Computed values

TASK run on Cd2Hg (001) surface in I4/mmm, 8.7 Å film (remark: doubtful) finished: DOS within ~0.2 eV of E_F = 0.273 states/eV per atom
r2SCAN run on AlAs6In5 in P31m, neutral As vacancy (site 3 of 3), 36-atom cell finished: average outward relaxation of the first-neighbor shell around the defect = -0.166 Å, largest displacement of a host atom = 0.543 Å
r²SCAN+SOC run on Ir2AuSi2 in I4/mmm, (101) surface, 10.4 Å film finished: DOS within ~0.2 eV of E_F = 0.260 states/eV per atom
HSE06 run on BiIrSb in P-1, neutral antisite Bi on the Sb sublattice, 36-atom cell finished: average outward relaxation of the first-neighbor shell around the defect = 0.056 Å, largest displacement of a host atom = 0.072 Å
HISS run on GeSSe in Pmm2, nanosheet, 2 layers (remark: doubtful) finished: ionization potential = 5.08 eV
PBEsol run on GaSnBi, (110) film, about 12 Å thick, with Al for the outermost Ga (remark: doubtful) finished: DOS within ~0.2 eV of E_F = 0.474 states/eV per atom
LDA run on CCrFe2Sn in P4/mmm, Mn-on-Cr substitution, 25% Mn finished: DOS within ~0.4 eV of E_F = 0.991 states/eV per atom, spin polarization near E_F = -23.67 %, net spin magnetic moment per cell = 10.32 μ_B, largest atomic spin magnetic moment = 1.549 μ_B
r²SCAN+D3(BJ) run on CdO8Sn7 in Amm2, neutral Sn vacancy (site 5 of 5), 32-atom cell, from the pure elements finished: formation enthalpy = 3.66 eV
r2SCAN run on Ni4Pd in I4/mmm finished: DOS within ~0.2 eV of E_F = 1.298 states/eV per atom, spin polarization near E_F = -76.71 %, Voigt–Reuss–Hill shear modulus = 90.15 GPa, Hill Young's modulus E_H = 236.1 GPa, C11 = 336.5 GPa, C12 = 122.2 GPa
r2SCAN run on ordered LaPd2Ga0.5Al1.5 in C222, neutral H in an interstitial position, 30-atom cell finished: DOS within ~0.4 eV of E_F = 0.577 states/eV per atom
HISS run on CoCu in R-3m, (10-11) surface, 4.3 Å film (remark: doubtful) finished: vacuum work function = 4.46 eV
HSE06 run on Hf3Mn2Pd (101) surface in P4/mmm, 9.0 Å film finished: magnetization M = 0.44 μB per atom
r²SCAN+D4 run on MgS7Zn6 in R3m, As-on-S substitution (site 7 of 7), 1 in 21 finished: substitutional energy = 3.69 eV
PBEsol run on Cu2Nb in P6/mmm finished: cell volume per atom = 13.3 Å³/atom
r2SCAN run on BaMg6Sn2 in P4/mmm, Al substituting for Mg (14-fold site), 1 in 24 finished: DOS within ~0.4 eV of E_F = 0.319 states/eV per atom
PBEsol+D3(BJ) run on BaMgO7Te2 in Ama2, La-on-Ba substitution, 1 in 4 (remark: doubtful: it includes the strain energy of another functional's geometry) finished: substitutional energy = -0.74 eV